NbSb2 (Immm) by HSEsol+SOC => theoretical bandgap 0.0 eV
ordered PbCdSe0.5S0.5Te (Pm) by HSE06 hybrid DFT => theoretical bandgap 0.7 eV
PbCdSn2Se4 (P2/m), +1.6% biaxial strain in the (001) plane, other dimensions held by BEEF-vdW => theoretical bandgap 0.0 eV
Zn3CoN (P4/mmm) by SCAN+rVV10 => average volume per atom 12 A^3/atom
Ga3NP2 (Imm2) by r2SCAN meta-GGA => average volume per atom 17 A^3/atom
Nb7Ta2 (C2/m), +2% (100) biaxial strain by HSE06 hybrid DFT => average volume per atom 18 A^3/atom
Li2NaP2Y (P-3m1), cell parameters taken from NaLi2AcP2 by r2SCAN meta-GGA => theoretical direct gap E_g,dir 1.723 eV
CGaZr3 (Pm-3m) by HSE03 => average volume per atom 18 A^3/atom